amorphous AlYO3 on monolayer MoS2 was studied in dielectric-dependent PBE0 (remark: a learned potential made the glass; this method failed its lab check), where its calculated insulator gap equals 6.418 eV.

Within dielectric-dependent PBE0, InAs covered by Si0.6Al0.4O1.8 (remark: a learned potential made the glass; this method failed its lab check) is found to have a calculated insulator gap of 8.708 eV.

Within dielectric-dependent PBE0, amorphous Hf0.9Lu0.1O1.95 on Si (remark: a learned potential made the glass; this method failed its lab check) is found to have a calculated insulator gap of 6.188 eV.

InAs covered by TiO1.71N0.19 was studied in dielectric-dependent PBE0 (remark: a learned potential made the glass; this method failed its lab check), where its calculated insulator gap equals 3.911 eV.

Within dielectric-dependent PBE0, GaSb covered by SiZrO4 (remark: a learned potential made the glass; this method failed its lab check) is found to have a calculated insulator gap of 7.309 eV.

Within dielectric-dependent PBE0, ML MoTe2 covered by Sc0.9Mg0.1O1.45 (remark: a learned potential made the glass; this method failed its lab check) is found to have a calculated insulator gap of 5.964 eV.

Within dielectric-dependent PBE0, GaN covered by Hf0.8Ga0.2O1.9 (remark: a learned potential made the glass) is found to have a calculated insulator gap of 5.719 eV.

Ge covered by B0.5Si0.5O1.07N0.46 was studied in dielectric-dependent PBE0 (remark: a learned potential made the glass; this method failed its lab check), where its calculated insulator gap equals 7.592 eV.

Within dielectric-dependent PBE0, InGaP2 covered by Ge0.6Si0.4O2 (remark: a learned potential made the glass; this method failed its lab check) is found to have a calculated insulator gap of 7.802 eV.

amorphous Zr1O1.45N0.36 on InGaSb2 was studied in dielectric-dependent PBE0 (remark: a learned potential made the glass; this method failed its lab check), where its calculated insulator gap equals 4.139 eV.

GaN covered by Ba2Sc2O5 was studied in dielectric-dependent PBE0 (remark: a learned potential made the glass), where its calculated insulator gap equals 4.738 eV.

amorphous Ta0.8Ti0.2O2.06N0.23 on 4H-SiC was studied in dielectric-dependent PBE0 (remark: a learned potential made the glass), where its calculated insulator gap equals 4.744 eV.

GaN covered by Sr0.6Sm0.4O1.2 was studied in dielectric-dependent PBE0 (remark: a learned potential made the glass; 4f levels left out), where its calculated insulator gap equals 4.630 eV.

4H-SiC covered by Hf0.9Al0.1O1.19N0.51 was studied in dielectric-dependent PBE0 (remark: a learned potential made the glass), where its calculated insulator gap equals 4.380 eV.

SiGe3 covered by Ga0.8Ti0.2O1.16N0.29 was studied in dielectric-dependent PBE0 (remark: a learned potential made the glass; this method failed its lab check), where its calculated insulator gap equals 4.289 eV.

Within dielectric-dependent PBE0, ML WS2 covered by Hf0.8Y0.2O1.16N0.5 (remark: a learned potential made the glass; this method failed its lab check) is found to have a calculated insulator gap of 4.269 eV.